Simulation summary

tetragonal TaW2Al5 (space group #123) was studied in HSE06, where its density of states within about 0.2 eV of the Fermi level equals 0.429 states/eV per atom.
Within N12, trigonal Ta2TiSiC4 (space group #156) (-1% (10-10) biaxial strain) is found to have a density of states within about 0.2 eV of the Fermi level of 0.451 states/eV per atom, an energy relative to the unstrained cell of 2.254 meV/atom and a mean in-plane stress, positive in tension of -2.935 GPa.
Mg7Bi2 (space group P-31m) (on the lattice of In7Bi2) was studied in LDA (remark: doubtful), where its density of states within about 0.2 eV of the Fermi level equals 0.619 states/eV per atom.
α-Ta was studied in AM05, where its density of states within about 0.2 eV of the Fermi level equals 1.363 states/eV per atom and its mean Fermi velocity equals 5.878 10⁵ m/s.
tetragonal HfCr4Al3 (space group #123) (at the lattice parameters of TaCr4Al3) was studied in HSE06, where its density of states within about 0.2 eV of the Fermi level equals 0.347 states/eV per atom, its spin polarisation near the Fermi level equals -58.58 % and its largest spin moment on one atom equals 3.181 μB.
Within HSE06, CaAuBi (space group P63mc) (+3% biaxial strain in the (0001) plane) is found to have a density of states within about 0.2 eV of the Fermi level of 0.052 states/eV per atom.
Within PBEsol, tetragonal Tl2CuCl2Br2 (space group #139) ((110) plane strained biaxially by +2%, remaining dimensions unchanged) is found to have a density of states within about 0.2 eV of the Fermi level of 0.486 states/eV per atom, an energy relative to the unstrained cell of 3.810 meV/atom and a mean in-plane stress, positive in tension of 1.154 GPa.
tetragonal YGa2Sb (space group #123) was studied in r²SCAN, where its density of states within about 0.2 eV of the Fermi level equals 0.308 states/eV per atom.
Within PBEsol, tetragonal Co3Al4 (space group #139) is found to have a density of states within about 0.2 eV of the Fermi level of 0.648 states/eV per atom, a spin polarisation near the Fermi level of -30.99 %, a shear modulus (Hill average) of 70.53 GPa, a Young's modulus (Hill average) of 183.1 GPa, an elastic constant C11 of 188.3 GPa and an elastic constant C12 of 151.5 GPa.
cubic WNi7 (space group #225) (uniaxial strain ∥ [111]: +2.4%) was studied in OFR2, where its density of states within about 0.2 eV of the Fermi level equals 0.982 states/eV per atom and its spin polarisation near the Fermi level equals -35.29 %.
Within PBEsol, monoclinic RhZn2Ga (space group #11) is found to have a density of states within about 0.2 eV of the Fermi level of 0.386 states/eV per atom.
tetragonal Y2FeO4 (space group #139) (at p = 6 GPa) was studied in BEEF-vdW, where its density of states within about 0.2 eV of the Fermi level equals 0.290 states/eV per atom, its spin polarisation near the Fermi level equals -65.94 % and its largest spin moment on one atom equals 2.265 μB.
cubic Cs2KTiF6 (space group #225) (-2.25% (111) biaxial strain) was studied in LDA (remark: doubtful: the average over energy may be far from the value at the Fermi level itself, and can even change the other way), where its density of states within about 0.2 eV of the Fermi level equals 0.811 states/eV per atom.
Within PBEsol+U, cubic CaPt4Ag (space group #216) (remark: doubtful) is found to have a density of states within about 0.2 eV of the Fermi level of 0.531 states/eV per atom.
Cd4SnSTe4 (space group R-3m) (on the lattice of Pb4SnSTe4) was studied in r2SCAN-L, where its density of states within about 0.2 eV of the Fermi level equals 0.175 states/eV per atom.
Within r²SCAN, Ti4MoRu3 (space group P4/mmm) is found to have a density of states within about 0.2 eV of the Fermi level of 0.574 states/eV per atom.
W3Au (space group Pm-3n) (+1.6% uniaxial strain along [111]) was studied in v2-sregTM (remark: doubtful), where its density of states within about 0.2 eV of the Fermi level equals 0.626 states/eV per atom.
Within r²SCAN, tetragonal BaMgIn3 (space group #119) (uniaxial strain ∥ [100]: +0.75%) is found to have a density of states within about 0.2 eV of the Fermi level of 0.315 states/eV per atom.
Within MGGAC, monoclinic TaPdTe4 (space group #8) ((100) plane strained biaxially by +1%, remaining dimensions unchanged) is found to have a density of states within about 0.2 eV of the Fermi level of 0.559 states/eV per atom.
orthorhombic Ir2PtAl3 (space group #65) was studied in HSE06 (remark: doubtful: the average over energy may be far from the value at the Fermi level itself, and can even change the other way), where its density of states within about 0.2 eV of the Fermi level equals 0.177 states/eV per atom.
hexagonal YRu3B2 (space group #191) was studied in r2SCAN+SOC, where its density of states within about 0.2 eV of the Fermi level equals 0.603 states/eV per atom.
tetragonal CdSc2Zr (space group #123) ((001) plane strained biaxially by +2.25%, remaining dimensions unchanged) was studied in N12, where its density of states within about 0.2 eV of the Fermi level equals 1.112 states/eV per atom, its mean Fermi velocity equals 2.133 10⁵ m/s, its energy relative to the unstrained cell equals 9.550 meV/atom and its mean in-plane stress, positive in tension equals 3.212 GPa.
Mg2AgAl (space group P63/mmc) was studied in AM05, where its density of states within about 0.2 eV of the Fermi level equals 0.300 states/eV per atom.
Within r²SCAN, tetragonal TaPt6Sn (space group #123) (-3% (001) biaxial strain) is found to have a density of states within about 0.2 eV of the Fermi level of 0.552 states/eV per atom, an energy relative to the unstrained cell of 33.33 meV/atom and a mean in-plane stress, positive in tension of -11.75 GPa.